formula	system	theory	vacuum potential energy step change from the unmodified surface, relative to the deep-slab potential [eV]
hydroxylated monoclinic HfO2(001), with 7.6 bridging OH per nm², after replacing 5.7 OH per nm² by Cl	1.05 nm² cell	RPBE//r2SCAN+rVV10	1.45